First-principles data

HSE06-D3(BJ)//r²SCAN+rVV10 predicts that the reaction Mo(MeCp)(CO)2(NO) → Mo(MeCp)(CO)(NO)* + CO (Mo(MeCp)(CO)2(NO) = dicarbonyl(methylcyclopentadienyl)(nitrosyl)molybdenum) at a full inhibitor layer of acetic acid (bound by AcOH + NH2* → C2H3O2* + NH3; 4.3 per nm²), less one molecule per cell, on amorphous Si3N4 with 4.3 NH2 and 4.3 NH per 100 Å² of surface (surface cell area 1.16 nm²) (remark: not checked against measurements; its edge-sharing tetrahedra may be unusually reactive; one patch of a glass that a learned potential made; the slab has a lower form) has a TS energy relative to separated reactants of 1.09 eV, a ΔE‡ (from the adsorbed state) of 1.99 eV, a ΔE_TS = E_TS(with inhibitor) − E_TS(without inhibitor), best site on each surface of 0.82 eV, a ΔE_rxn (separated reactants → adsorbed products) of 0.45 eV and an overall reaction energy, separated reactants to separated products of 0.61 eV.
optB88-vdW//r²SCAN+rVV10 predicts that the reaction [C2H5S2]* + MoO2Cl2 → Cl* + [C2H5S2]MoO2Cl at a full inhibitor layer of 1,2-ethanedithiol (bound by ethanedithiol + OH* → C2H5S2* + H2O; 2.7 per nm²) on a-Al2O3 with a surface OH coverage of 7.2 per nm² (surface cell area 1.11 nm²) (remark: not checked against measurements; an unconfirmed saddle; one patch of a glass that a learned potential made; the slab has a lower form) has a TS energy relative to separated reactants of -0.64 eV and a ΔE‡ (from the adsorbed state) of 0.47 eV.
rev-vdW-DF2 on r²SCAN+rVV10 geometries predicts that the reaction Si-CH3 + HF → Si-F + CH4 of one molecule with one Si-CH3 bond in methylated silica glass (SiCOH) with three Si atoms for every two methyl groups (simulation cell Si27C18O45H54) (one site picked for a low-lying TS, d(Si–C) = 1.83 Å, attacked Si bound to 3 O + 1 C, leaving C to 3 H + 1 Si, ∠Si–C–X = 110°, 111°, 113°) (remark: barely checked against measurements; the glass is a bond-switching model; probably about 0.2 eV too low, to judge by coupled cluster on molecules) has an E(TS) − E(free molecule) − E(empty glass) of 1.29 eV and a reaction barrier measured from the molecule's most stable state beside the bond of 1.67 eV.
optB88-vdW//r²SCAN+rVV10 gives the reaction O-H* + Ru(chd)(CO)3 → O-Ru(CO)3(chd·H)* (Ru(chd)(CO)3 = tricarbonyl(1,3-cyclohexadiene)ruthenium) at a full inhibitor layer of (dimethylamino)trimethylsilane (bound by SiMe3(NMe2) + H* → SiC3H9* + C2H7N; 0.7 per nm²) on methylated amorphous SiO2 with 2.8 Si-CH3/nm² and 1.4 OH/nm² (model of SiOCH) (surface cell area 1.45 nm²) (remark: not checked against measurements; from a constrained structure, not a true saddle; one patch of a glass that a learned potential made; the slab may have a lower form) a TS energy relative to separated reactants of 3.12 eV, a ΔE‡ (from the adsorbed state) of 3.96 eV and a ΔE_TS = E_TS(with inhibitor) − E_TS(without inhibitor), best site on each surface of 2.75 eV.
r²SCAN+rVV10 gives the reaction [C6H6N]* + Ru(EtCp)2 → EtCp* + [C6H6N]Ru(EtCp) (Ru(EtCp)2 = bis(ethylcyclopentadienyl)ruthenium) at a full inhibitor layer of aniline (bound by aniline → C6H6N* + ½ H2; 5.4 per nm²) on bare copper(111) (surface cell area 1.48 nm²) (remark: not checked against measurements; a surface atom is drawn up, over an unknown barrier; from a constrained structure, not a true saddle) a TS energy relative to separated reactants of 2.90 eV and a ΔE‡ (from the adsorbed state) of 3.38 eV.
rev-vdW-DF2//r²SCAN+rVV10 predicts that the reaction MoO2Cl2 → MoO2Cl* + Cl* at a full inhibitor layer of acetic acid (bound by AcOH → C2H3O* + O* + ½ H2; 3.9 per nm²), less one molecule per cell, on bare molybdenum(110) (surface cell area 1.54 nm²) (remark: not checked against measurements) has a TS energy relative to separated reactants of -1.82 eV, a ΔE‡ (from the adsorbed state) of 0.43 eV and a ΔE_rxn (separated reactants → adsorbed products) of -2.83 eV.
optB88-vdW//r²SCAN+rVV10 gives the reaction Ti(NMe2)4 → C8H23N4Ti* + H* (by C-H scission; Ti(NMe2)4 = tetrakis(dimethylamido)titanium) at a full inhibitor layer of acetic acid (bound by AcOH → C2H3O2* + ½ H2; 7.6 per nm²) on bare Ru(0001) (1.57 nm² cell) (remark: not checked against measurements; from a constrained structure, not a true saddle; the inhibitors move aside, over an unknown barrier) a TS energy relative to separated reactants of 3.62 eV, a ΔE‡ (from the adsorbed state) of 4.38 eV and a ΔE_TS = E_TS(with inhibitor) − E_TS(without inhibitor), best site on each surface of 6.15 eV.
optB88-vdW//r²SCAN+rVV10 gives the reaction Hf(NEtMe)4 → C12H31HfN4* + H* (by C-H scission; Hf(NEtMe)4 = tetrakis(ethylmethylamido)hafnium) at a full inhibitor layer of butanal (bound by butanal → C4H7O* + ½ H2; 4.0 per nm²) on bare tungsten(110) (surface cell area 1.48 nm²) (remark: not checked against measurements; an unconfirmed saddle) a TS energy relative to separated reactants of 1.21 eV, a ΔE‡ (from the adsorbed state) of 2.13 eV and a ΔE_TS = E_TS(with inhibitor) − E_TS(without inhibitor), best site on each surface of 3.93 eV.